First-principles data

HISS gives a thin (10-10)-oriented layer of TaW6 (≈10-Å-thick layer, film plane {541} in the underlying cubic frame, outermost W exchanged for Re) a calculated band gap of 0.00 eV.

HISS gives the (001) surface plane of WIr8 (No. 139) (3.8 Å thick) a calculated band gap of 0.00 eV.

HSE predicts that Ga4As3Bi (P-43m) has a calculated band gap of 0.32 eV.

HSEsol gives InSb3Se6 (No. 11) a calculated band gap of 0.79 eV.

HSE predicts that the (110) surface plane of full-Heusler Ba2AuSb (8.6 Å thick) has a calculated band gap of 0.73 eV.

HSE predicts that ordered ZnS0.25Te0.25Se0.5 (No. 6) has a calculated band gap of 1.89 eV.

HSE predicts that the (110) surface plane of Ti2TaGe (No. 123) (11.7 Å thick) has a calculated band gap of 0.00 eV.

HSE gives ordered K0.5Rb1.5GeI4 (No. 38) a calculated band gap of 1.45 eV.